Calculated properties

compound & space group & system & method & remark & result \\
\hline
amorphous In-Ga oxide (In:Ga = 1:5) & - & O atom (neighbours Ga at 1.86 Å (which has 4 O), Ga at 1.88 Å (4 O), Ga at 1.96 Å (3 O); 2.9 Å from the defect) at an O vacancy (charge 0; the missing O was bonded to 3 Ga; nearest metals Ga at 1.4 Å, Ga at 1.5 Å, Ga at 2.3 Å, Ga at 2.7 Å and Ga at 3.4 Å) & r2SCAN ΔSCF & not checked against measurements; a learned potential made the glass; includes a lasting rearrangement of the glass & ΔBE(O 1s) relative to the O mean in the defect-free film 0.65 eV \\
hydroxylated wurtzite ZnO(0001), with 5.6 bridging OH per nm² & - & O atom (in CH3O3S; bonded to S, and to Zn of the surface; accepting an H bond from O; one of 3 alike) of the adsorbed product of the step OH* + MeSO3H → O3SMe* + H2O, coverage 0.92 per nm² & HSE06 ΔSCF on r2SCAN+rVV10 geometries & not checked against measurements; the slab has an unscreened polarization field; the product may have lower forms & O 1s XPS chemical shift from O bound to S in gas-phase methanesulfonic acid (MSA) -2.27 eV \\
amorphous InGaZnO4 & - & O atom (neighbours Zn at 1.87 Å (which has 4 O), Zn at 1.93 Å (5 O), Ga at 1.95 Å (5 O); 2.6 Å from the defect) at interstitial H (charge -1; as H on metal; nearest metals Ga at 1.8 Å, In at 1.9 Å, Ga at 2.7 Å, Zn at 3.0 Å and In at 3.1 Å) & HSE06 ΔSCF on r2SCAN geometries & not checked against measurements; a learned potential made the glass; usually not the lowest form at this charge; without the cell's charged background, about 0.2 eV higher per unit of positive charge & ΔBE(O 1s) relative to the O mean in the defect-free film -0.59 eV \\
anatase TiO2 & I41/amd & F on O's site next to interstitial H, charge +2, atom: O with 1 H at 0.98 Å and 3 Ti at 2.08 to 2.19 Å, 1.0 Å from the defect & PBEsol ΔSCF on r2SCAN geometries & such values missed their lab check & O 1s XPS chemical shift relative to the defect-free host 1.72 eV \\
amorphous InGaO_x (In/Ga = 3/1) & - & O atom (neighbours Ga at 1.85 Å (which has 5 O), Ga at 1.92 Å (5 O), In at 2.19 Å (6 O)), quenched sample no. 4, free of defects & LAK ΔSCF on r2SCAN geometries & not checked against measurements; a learned potential made the glass & ΔBE(O 1s) relative to the O mean in the defect-free film -0.52 eV \\
bare GaAs (110) substrate & - & O atom (bonded to C, and to Ga of the surface) of intact adsorbed acetic acid, at a coverage of 0.74/nm² & HSE06 ΔSCF on r2SCAN+rVV10 geometries & not checked against measurements; less sure, as electrons probably drifted into a level that the hole pulls down & O 1s XPS chemical shift referenced to the O atom bonded to C in the free AcOH molecule -0.31 eV \\
dried amorphous SiO2, with strained, exposed Si and 1.4 free OH per nm² & - & O atom (in CO2; bonded to C, and to Si of the surface) of reacted CO2 (inserted into a surface Si-O bond), coverage 0.69 per nm² & r2SCAN ΔSCF on r2SCAN+rVV10 geometries & not checked against measurements; one small patch, and a learned potential made the glass; the surface is metastable, as it has a lower form; other products may be lower & O 1s XPS chemical shift referenced to the O atom bonded to C in the free CO₂ molecule -2.44 eV; O 1s XPS shift due to initial-state effects, relative to C-bound O in CO₂ vapor -0.78 eV; core-hole screening part of the O 1s CLS relative to O bonded to C in an isolated CO₂ molecule -1.66 eV \\
amorphous In-Ga-Zn oxide (In:Ga:Zn = 2:1:1) & - & O atom (neighbours Ga at 1.92 Å (which has 5 O), In at 2.08 Å (6 O), In at 2.11 Å (6 O)), defect-free, quenched sample 4 & r2SCAN ΔSCF & not checked against measurements; a learned potential made the glass & ΔBE(O 1s) relative to the O mean in the defect-free film -0.58 eV \\
Si0.5Ge0.5(100)-(2×1), with one H on each dimer atom & - & O atom (in C5H9O2; bonded to C, and to Si of the surface; accepting an H bond from O) of reacted acetylacetone (enol) (turned into C5H9O2 (with H from the slab, on Si)), coverage 0.82 per nm² & HSE06 ΔSCF on r2SCAN+rVV10 geometries & not checked against measurements; one random arrangement of the alloy; other products may be lower & O 1s core-electron binding energy (CEBE) shift referenced to O attached to C in an isolated Hacac molecule -0.92 eV \\
amorphous Al2O3 on amorphous InGaZn4O7 & - & mean line of the regular O atoms inside the amorphous Al2O3 in a stack & r2SCAN ΔSCF on HSE06 geometries & one small model of the interface; includes this model's interface dipole & ΔBE(O 1s) vs. the amorphous InGaZn₄O₇ interior mean 0.55 eV \\
metal-insulator-metal stack of monoclinic (010) HfO₂ with (001) TiN electrodes & - & O atom (bonded to 1 Hf at 1.94 Å, 1 Ti at 2.00 Å and 1 Y at 2.10 Å; bonded to the added Y; 1.9 Å into the monoclinic HfO2(010) from the electrode's outer plane) at Y on Hf's site (2.8 Å into the monoclinic HfO2(010) from the electrode's outer plane) in a stack & LAK ΔSCF on r2SCAN geometries & atoms' shifts narrowly missed their lab check; one small model of the interface; the stack has a lower, rebuilt form; the shift's zero is unsure by a few tenths of an eV & O 1s XPS chemical shift relative to the average binding energy 3–5.5 Å from the metal electrode in defect-free monoclinic HfO₂(010) -0.90 eV \\
amorphous GaZnO_x (Ga/Zn = 5/1) & - & O atom (neighbours Ga at 1.85 Å (which has 5 O), Ga at 1.89 Å (5 O), Ga at 1.89 Å (5 O); 3.82 Å from the defect) at an O vacancy holding one H (charge -1; as H on metal; the missing O was bonded to 2 Ga and 1 Zn; nearest metals Ga at 1.2 Å, Ga at 1.8 Å, Zn at 2.5 Å, Ga at 3.3 Å and Ga at 3.3 Å) & LAK ΔSCF on r2SCAN geometries & not checked against measurements; a learned potential made the glass; metals trap two of the electrons, and in HSE06 such forms are almost never as stable as charge +1; without the cell's charged background, about 0.2 eV higher per unit of positive charge & ΔBE(O 1s) relative to the O mean in the defect-free film -0.23 eV \\
amorphous In-Zn oxide (In:Zn = 1:1) & - & O atom (neighbours Zn at 2.06 Å (which has 4 O), In at 2.11 Å (5 O), In at 2.13 Å (5 O), In at 2.15 Å (6 O); 2.65 Å from the defect) at an O vacancy holding one H (charge +1; as H on metal; the missing O was bonded to 3 In and 1 Zn; nearest metals Zn at 2.0 Å, In at 2.2 Å, In at 2.2 Å, In at 2.7 Å and Zn at 3.3 Å) & HSE06 ΔSCF on r2SCAN geometries & not checked against measurements; a learned potential made the glass; without the cell's charged background, about 0.2 eV higher per unit of positive charge & ΔBE(O 1s) relative to the O mean in the defect-free film 0.34 eV \\
amorphous mixed oxide of indium, gallium and zinc in the atomic proportions 3:1:2 & - & O atom (neighbours Ga at 1.86 Å (which has 5 O), Zn at 1.96 Å (4 O), In at 2.08 Å (6 O); 2.16 Å from the defect) at an O vacancy (charge +2; the missing O was bonded to 2 In and 1 Ga; nearest metals In at 2.2 Å, In at 2.5 Å, Ga at 3.0 Å, Ga at 3.1 Å and In at 3.3 Å) & LAK ΔSCF on r2SCAN geometries & not checked against measurements; a learned potential made the glass; includes a lasting rearrangement of the glass; without the cell's charged background, about 0.2 eV higher per unit of positive charge & ΔBE(O 1s) relative to the O mean in the defect-free film 0.05 eV \\
Ru(0001)/amorphous HfO₂/Ru(0001) stack & - & O atom (bonded to 2 Hf at 1.99 to 2.12 Å and 1 Ru at 2.30 Å; 1.9 Å into the amorphous HfO2 from the electrode's outer plane) in a stack & r2SCAN ΔSCF & atoms' shifts narrowly missed their lab check; one small model of the interface; the stack has a lower, rebuilt form; the shift's zero is unsure by a few tenths of an eV & ΔEB(O 1s) relative to the a-HfO₂ average taken 3–5.5 Å from the metal electrode 0.06 eV \\
non-crystalline HfO₂ layer over a non-crystalline InGa₃Zn₂O₈ underlayer & - & O atom (bonded to 2 Ga at 1.80 to 1.91 Å and 1 Zn at 1.95 Å; 2.7 Å from the defect's centre; 5.6 Å into the amorphous InGa3Zn2O8 from the interface) at an O vacancy with added N (charge 0; spin moment 1 μB; 6.4 Å into the amorphous InGa3Zn2O8 from the interface) in a stack & HSE06 ΔSCF & atoms' shifts narrowly missed their lab check; one small model of the interface; the mean of any spin-split line & ΔEB(O 1s) relative to the same atom in the defect-free system -0.03 eV \\